compound, symmetry, theory, result
scheelite-type europium(II) molybdate, -, r2SCAN meta-GGA, "plasma energy 0.37 eV; RMS Fermi velocity 0.71 ×10⁵ m/s; ρλ 337 ×10⁻¹⁶ Ω m²; ħω_p,min 0.25 eV; largest principal plasma frequency 0.42 eV; ρ0λ along the best axis 270 ×10⁻¹⁶ Ω m²"
orthorhombic CsKPdBr4, Pmmm, r2SCAN+rVV10, energy separation between the two highest valence bands 0.01 eV
AgIn2Al, R3m, r2SCAN meta-GGA, closest Ag–Al contact distance 2.68 angstrom; closest In–Al contact distance 2.94 angstrom; closest Ag–In contact distance 2.95 angstrom
MnUSe4, P2/m, r2SCAN+rVV10, magnetization 0.38 T; electron spin polarisation at εF 100 %
monoclinic ScHfPd3, C2/m, r2SCAN meta-GGA, average Sc Bader charge 1.58 e; average Hf Bader charge 1.65 e; average Pd Bader charge -1.08 e
monoclinic Pb2CeMnO6, C2/m, r2SCAN+U, mean Mn spin magnetic moment including the spin polarization it induces 3 μB
monoclinic Rb2K3OsO6, C2/m, r2SCAN meta-GGA, magnitude of ms(Os) with SOC 0.35 μB
monoclinic IrH2F6, P21/c, HSE06 hybrid DFT, calculated band gap 2.3 eV
Ag5Zn2Ga12, C2/m, r2SCAN meta-GGA, closest Zn–Ga contact distance 2.61 angstrom; closest Ag–Ga contact distance 2.64 angstrom
Cs2CrPu3O12, C2/m, r2SCAN+U, principal EFG component Vzz at the Cs site -1.21 ×10²¹ V/m²; asymmetry parameter of the electric field gradient at Cs 0.63; size of the Cs NMR quadrupolar coupling CQ 0.100 MHz; highest pure quadrupole resonance frequency of cesium 0.021 MHz; principal EFG component Vzz at the Cr site 2.28 ×10²¹ V/m²; asymmetry parameter of the electric field gradient at Cr 0.28
orthorhombic KAu3Sn3, Pmmn, r2SCAN meta-GGA, bulk elastic modulus 60 GPa
tetragonal HfCr2Ga4, I4/mmm, r2SCAN meta-GGA, size of the Cr NMR quadrupolar coupling CQ 5.90 MHz; highest pure quadrupole resonance frequency of chromium 2.95 MHz; principal EFG component Vzz at the Ga site 3.91 ×10²¹ V/m²; asymmetry parameter of the electric field gradient at Ga 0.03; size of the Ga NMR quadrupolar coupling CQ 16.2 MHz; highest pure quadrupole resonance frequency of gallium 8.09 MHz
tetragonal CaCo2Ga2B, P4/mmm, r2SCAN meta-GGA, principal EFG component Vzz at the B site 1.82 ×10²¹ V/m²; asymmetry parameter of the electric field gradient at B 0.00; size of the B NMR quadrupolar coupling CQ 1.79 MHz; highest pure quadrupole resonance frequency of boron 0.893 MHz
monoclinic In(NH3)(NH2)F2, P21/c, r2SCAN+rVV10, electron effective mass at 9° from the c axis 0.47 m_0; me* perpendicular to that axis 0.44 m_0
orthorhombic Sr2MgSnO5, Cmc21, r2SCAN meta-GGA, elastic constant C11 216 GPa; elastic constant C12 41.7 GPa; elastic constant C13 26.9 GPa; elastic constant C22 171 GPa; elastic constant C23 61.7 GPa; elastic constant C33 66.8 GPa
monoclinic Ca4Pd2Ag5, P2/m, r2SCAN meta-GGA, bulk elastic modulus 55 GPa
rhombohedral ordered Hf0.75Zr0.25Rh, R-3m, r2SCAN meta-GGA, calculated band gap with SOC 0.00 eV
trigonal LaCu2InO4, P-3m1, r2SCAN shifted to the HSE06 gap, long-wavelength limit of the optical refractive index n∞ 2.09; ε_inf 4.36; optical constant n at 589 nm 2.20; Δn (long-wavelength limit) 0.133; Δn at 589 nm 0.197; direct optical absorption onset E_onset at 1 μm⁻¹ 2.36 eV
rhombohedral MgAl10O16, R3m, r2SCAN meta-GGA, bulk elastic modulus 208 GPa
monoclinic BaAu2Si, Pm, r2SCAN meta-GGA, ρ × λ (worst axis) 188 ×10⁻¹⁶ Ω m²
cubic Mg6VO8, Fm-3m, r2SCAN+U, principal EFG component Vzz at the Mg site 0.54 ×10²¹ V/m²; asymmetry parameter of the electric field gradient at Mg 0.33; size of the Mg NMR quadrupolar coupling CQ 2.58 MHz; highest pure quadrupole resonance frequency of magnesium 0.757 MHz; principal EFG component Vzz at the V site 10.5 ×10²¹ V/m²; asymmetry parameter of the electric field gradient at V 0.19
monoclinic ordered Rb0.5Li0.5F, C2/c, r2SCAN meta-GGA, mean Rb Bader volume 25.0 Å3; mean Li Bader volume 2.8 Å3; mean F Bader volume 17.2 Å3
monoclinic AgMnCl4, C2/c, r2SCAN+U+rVV10, atomic volume 23 Å³ per atom
orthorhombic TaSbO4, Cmc21, r2SCAN meta-GGA, hole mass parallel to the c-axis 0.90 m_0; effective mass of holes in the a direction 3.3 m_0; hole mass along the b-axis 7.5 m_0
trigonal RbK3Na2Bi2, P3m1, r2SCAN+rVV10, valence-band hole effective mass within the ab plane 1.4 m_0; hole mass parallel to the c-axis 5.8 m_0
RuMo2Se4, P-1, r2SCAN meta-GGA, closest Ru–Se contact distance 2.47 angstrom; closest Mo–Se contact distance 2.51 angstrom
orthorhombic RbUOsO6, Imma, r2SCAN shifted to the HSE06 gap, refractive index along the a axis at 589 nm 5.74; refractive index along the b axis at 589 nm 2.59; refractive index nc at 589 nm 2.78
triclinic C7H13N3O3, P-1, r2SCAN+rVV10, n(N 2p) per atom summed over filled states 3.6; normalized first moment of the occupied N 2p projected density of states about the VBM -4.76 eV
Cs3NaHg2F8, P-3m1, r2SCAN meta-GGA, formation energy per atom -2.3 eV/atom
Hf3Fe2Si3, Cmcm, r2SCAN meta-GGA, elastic constant C44 93.8 GPa; elastic constant C55 115 GPa; elastic constant C66 134 GPa
Pb2SiSe4, P21/c, r2SCAN+rVV10, hole mass 8° off the a-axis 0.59 m_0; hole mass 8° off the ab-plane normal 1.3 m_0; hole mass along the b-axis 2.2 m_0
orthorhombic RhPt3Al2, Pmc21, r2SCAN meta-GGA, average Rh Bader charge -0.76 e; average Pt Bader charge -1.21 e; average Al Bader charge 2.20 e